PBEsol run on tetragonal HfZr2N3 in I4/mmm, tetragonal, (100)-plane biaxial strain: +2% finished: unit-cell parameter c = 13.88 Å, calculated density = 9.324 g cm⁻³, mean nearest-neighbour (NN) spacing = 2.267 Å, distance from nitrogen to the closest atom in its first coordination shell = 2.258 Å, maximum first-shell N–neighbour separation r_max = 2.351 Å, lattice strain perpendicular to the (100) planes = -1.308 %
PBEsol run on RuCo in Cm, -1.5% uniaxial strain along [001] finished: maximum first-shell Co–neighbour separation r_max = 2.585 Å, mean transverse normal strain = 0.371 %
PBE run on cubic Mn in Im-3m, cubic (remark: not the ground state) finished: highest spin moment of any atom = 0.833 μ_B [observed: Mn (α, I-43m): ordered moment = 1.9 μB (for Mn, site I, low temperature)]
PBEsol run on cubic AuInSn in F-43m, cubic, lattice parameters set to PtInSn values finished: DOS within ~0.2 eV of E_F = 0.292 states/eV per atom, Fermi velocity averaged over the Fermi surface = 11.30 10⁵ m/s
PBE0@PBE run on Bi4O3Se3, 2D sheet finished: theoretical band-gap energy = 1.86 eV
PBE run on orthorhombic YV8Sb5 in Pmmn, orthorhombic finished: unit-cell edge length a = 3.617 Å, unit-cell edge length b = 11.79 Å, unit-cell parameter c = 12.28 Å
PBE+D3 run on trigonal ordered SnS0.25Se1.25Te0.5 in P3m1, trigonal, (0001)-plane biaxial strain: +2% (remark: doubtful) finished: E_strain = 5.480 meV per atom
HSE06 run on cubic KCuO in F-43m, cubic finished: theoretical band-gap energy = 0.86 eV
PW91 run on trigonal TaNbVN3 in P3m1, trigonal, (0001)-plane biaxial strain: +3.6% (remark: doubtful) finished: DOS within ~0.2 eV of E_F = 0.173 states/eV per atom
PET-OMat-S (machine-learned potential) run on Hf3Fe6Sn2C in P-3m1 (remark: without LO-TO splitting) finished: highest phonon wavenumber at q = 0 (without LO–TO splitting) = 312 cm^-1
PBE run on WSeTe, sheet, +3% biaxial strain in its plane finished: E_strain = 21.79 meV per atom, average in-plane stress (tensile positive) = 3.221 N/m
PBEsol run on orthorhombic TiSiO4 in Cmmm, orthorhombic, (001)-plane biaxial strain: -1.5% (remark: doubtful) finished: static ε_r = 59.9 [observed: Ti0.5Si0.5O2 (alloy): static permittivity = 23 (sol-gel film calcined at 600 C, 0.5 kHz to 13 MHz, approximate)]
PET-MAD-S 1.6 (machine-learned potential) run on Ge2SeTe in P4/mmm, at 2 GPa finished: mean atomic volume = 23.8 Å³ per atom
SevenNet-0 (machine-learned potential) run on TaNbS5 in Amm2 (remark: doubtful: it relaxed to a cell whose proportions differ from the given one's by over 8%) finished: mean atomic volume = 25.2 Å³ per atom
PBE run on trigonal LaTiSbO6 in P312, trigonal finished: static ε_r = 24.7
PBE run on Cu in Fm-3m finished: bulk elastic modulus = 146 GPa [observed: bulk modulus = 140 GPa (293 K, soft)]
PBE+D3(BJ) run on hexagonal WNbS2Te2 in P-6m2, hexagonal finished: calculated density = 7.905 g cm⁻³, mean nearest-neighbour (NN) spacing = 2.597 Å, unit-cell edge length a = 3.380 Å, unit-cell parameter c = 12.65 Å, average distance from the Nb site to its 6 nearest neighbors = 2.483 Å
GW (G0W0@PBE) run on cubic perovskite BaTiO3, under uniaxial strain of +1.5% in the [110] direction finished: theoretical minimum direct energy gap = 3.068 eV [observed: unstrained BaTiO3 (Pm-3m): band gap = 3.41 eV (thermal gap from high-temperature equilibrium conductivity (above 600 C), conductivity minimum vs PO2)]
SevenNet-l3i5 (machine-learned potential) run on monoclinic ordered TiSi0.75Ge0.25 in P2/m, monoclinic, under uniaxial strain of +1.6% in the [001] direction (remark: doubtful) finished: E_strain = 1.064 meV per atom, stress along the uniaxial loading direction (positive for tension) = 1.488 GPa
PBE run on B2 NiAl in Pm-3m, cubic, pressure: 4 GPa finished: DOS within ~0.2 eV of E_F = 0.401 states/eV per atom, Fermi velocity averaged over the Fermi surface = 7.497 10⁵ m/s
GFN1-xTB (tight binding) run on anatase TiO2, (100)-plane biaxial strain: +1.6% (remark: doubtful) finished: conduction-band effective mass = 1.08 m₀ [observed: unstrained TiO2 (anatase, I41/amd): electron mass = 1 m_e (smallest effective mass, slightly oxygen-deficient)]
PBE run on CdZnW2O8 in P2 (remark: doubtful) finished: conduction-band effective mass = 1.96 m₀
PET-MAD-S 1.6 (machine-learned potential) run on monoclinic Na5AgF6 in P2/m, monoclinic, under uniaxial strain of +0.8% in the [100] direction finished: E_strain = 0.159 meV per atom, stress along the uniaxial loading direction (positive for tension) = 0.513 GPa
RPBE run on Ruddlesden-Popper Sr2ZrO4, (001)-plane biaxial strain: +2.4% finished: mean atomic volume = 16.8 Å³ per atom